DFT results

Crystal; Space group; Case; Theory; Remark; First plasmon energy Ep (best-conducting or mean polarisation) [eV]
cubic SrCd; No. 221; -; r2SCAN, for the best-conducting or the mean polarisation; -; 8.45
tetragonal BaTi₂Nb₂O₆; No. 123; -; r2SCAN+rVV10, for the best-conducting or the mean polarisation; -; 0.99
LuPd2Al; Fm-3m; -; r2SCAN, for the best-conducting or the mean polarisation; -; 14.54
orthorhombic CaSn; No. 65; wavelength: 555, thickness: 10; PBEsol, for the best-conducting or the mean polarisation; -; 12.05
tetragonal PrPdSi₃; No. 107; -; r2SCAN, for the best-conducting or the mean polarisation; -; 16.16
ThAu2Al2; I4/mmm; -; r2SCAN, for the best-conducting or the mean polarisation; above a zero of ε1 at 1.30 eV that is too damped to count; 14.45
tetragonal NaMg₂Pd₂Pt; No. 123; wavelength: 633, thickness: 10; r2SCAN, for the best-conducting or the mean polarisation; -; 7.32
Nb2CAs MAX phase; P63/mmc; -; r2SCAN, for the best-conducting or the mean polarisation; above a zero of ε1 at 0.74 eV that is too damped to count; 21.44